Calculated properties

crystal; symmetry; theory; La-site bond length averaged over the 6 nearest neighbours [Å]
LaO7ScSi2; C2, monoclinic; GGA-PBEsol; 2.424